DFT results

Calculations on a nearest-neighbor Ga$_{As}$–H$_{i}$ pair in GaAs (charge 0, spin 1/2, about Cs symmetry, nucleus: As with 4 Ga at 2.44 to 2.46 Å, 4.11 Å from the atom with the most spin, mean of 2 alike) with DD-PBE0 on HSE06 geometries yield a C$_{Q}$(⁷⁵As) of 11.9 MHz and a ∫(ρ↑ − ρ↓) dV over the atom's Voronoi cell of 0.039 electrons.